Compound & Symmetry & System & Functional & Remark & m_e* [m₀] \\
\hline
ordered Hf₀.₅Ti₀.₅O₂ & #30 & +2.4% equibiaxial strain in (001) & LAK & doubtful & 2.12 \\
Sr₃ZrSn₂O₉ & #65 & -1% equibiaxial strain in (010) & DFT-PBEsol & - & 0.32 \\
ordered In₀.₅Al₀.₅P₀.₅As₀.₅ & #25 & - & DFT-PBEsol & - & 0.10 \\
ordered Cd₀.₂₅Zn₀.₇₅O & #115 & - & DFT (LDA) & - & 0.08 \\
ordered Hf₀.₂₅Zr₀.₇₅O₂ & #115 & (001) biaxial strain, ε_∥ = +3%, ε_⊥ = 0 & DFT-PBE & - & 0.83 \\
ordered Ga₀.₂₅Al₀.₇₅N & #6 & - & DFT-PBE & - & 0.27 \\
ordered CuIn₀.₅Ga₀.₅O₂ & #164 & - & DFT-PBE & - & 0.44 \\
Pb₂ScNbO₆ & #123 & - & DFT-PBE & doubtful & 0.45 \\